IrPtGeSi [Pmc21], (110) surface, 9.3 Å film by DFT-LDA => electronic density of states near the Fermi level (within about 0.2 eV) 0.446 states/eV per atom
B1 lanthanum arsenide, (001) surface, 6.1 Å film by GGA-PBEsol => mean nearest-neighbour distance 2.945 Å, film thickness (nucleus to nucleus) 2.981 Å, minimum atomic pair distance r_min 2.945 Å
In2GaSe3 (indium gallium selenide) [P1] by r²SCAN => electron band mass 0.13 m_0
SnPtS4 (tin platinum sulfide) [P2/m], two-dimensional (2D) nanosheet, 2 layers by r2SCAN+rVV10 => ionization potential (IP) 6.38 eV